crystal; system; functional; remark; result
thermal TiSi ALD (TiCl4 → Si2H6) on the Si-terminated (210) face of TiSi (axis convention b < c < a); doses: 10 Pa for 2 s then 100 Pa for 10 s, with 5 s purges; a mean-field microkinetic model on r2SCAN+rVV10//rev-vdW-DF2 (worse than guessing on published processes); "this model missed its lab check; some by-products' volatility is assumed; no growth of TiSi; that may be false, as this functional puts deposition too far uphill"; "net growth per cycle (GPC) of Si at 400 °C 0.00 atoms/nm²; net growth per cycle (GPC) of Ti at 400 °C 0.00 atoms/nm²"
thermal ALD of TiSi2 on Si-terminated C54-TiSi2(111) from Ti(CH3)Cl3, then SiH2Cl2; doses: 10 Pa for 2 s then 100 Pa for 10 s, with 5 s purges; a mean-field microkinetic model on RPBE//rev-vdW-DF2 (worse than guessing on published processes); "this model missed its lab check; the model has no sink for the precursor's carbon, so any that stays limits growth; saturation is unsure, as dense layers rebuild the surface; no growth of TiSi2; that may be false, as this functional puts deposition too far uphill"; "net growth per cycle (GPC) of Si at 100 °C 0.00 atoms/nm²; net growth per cycle (GPC) of Ti at 100 °C 0.00 atoms/nm²; net growth per cycle (GPC) of Si at 300 °C 0.00 atoms/nm²; net growth per cycle (GPC) of Ti at 300 °C 0.00 atoms/nm²; net growth per cycle (GPC) of Si at 400 °C 0.00 atoms/nm²; net growth per cycle (GPC) of Ti at 400 °C 0.00 atoms/nm²"
thermal-mode ALD of WSi2, step 1 WBr5, step 2 SiH3Cl, on the Si-terminated tetragonal WSi2(112) growth surface; doses: 10 Pa for 2 s then 100 Pa for 10 s, with 5 s purges; a mean-field microkinetic model on r2SCAN+rVV10//rev-vdW-DF2 (worse than guessing on published processes); "this model missed its lab check; growth from the precursor alone may be false; some by-products' volatility is assumed; saturation is unsure, as dense layers rebuild the surface; etching; that may be false, as this functional puts deposition too far uphill"; "net growth per cycle (GPC) of Si at 300 °C -0.45 atoms/nm²; net growth per cycle (GPC) of W at 300 °C -0.22 atoms/nm²; net growth per cycle (GPC) of Si at 400 °C -1.6 atoms/nm²; net growth per cycle (GPC) of W at 400 °C -0.82 atoms/nm²"
thermal atomic layer deposition of TaSi2 from Ta(CH3O)5 followed by SiH3Cl on the Si-terminated TaSi2(10-12) surface; doses: 10 Pa for 2 s then 100 Pa for 10 s, with 5 s purges; a mean-field microkinetic model on RPBE//rev-vdW-DF2 (worse than guessing on published processes); "this model missed its lab check; growth from the precursor alone may be false; the model has no sink for the precursor's carbon, so any that stays limits growth; saturation is unsure, as dense layers rebuild the surface; no growth of TaSi2; that may be false, as this functional puts deposition too far uphill"; "net growth per cycle (GPC) of Si at 400 °C 0.00 atoms/nm²; net growth per cycle (GPC) of Ta at 400 °C 0.00 atoms/nm²"